First-principles data

| formula | space group | method | heat of formation [eV atom⁻¹] |
|---|---|---|---|
| Al₆MgSi₄C₉ | P2₁/c, no. 14 | HSEsol | -0.20 |
| AlNi₂La₂ | Immm, no. 71 | r2SCAN | -0.40 |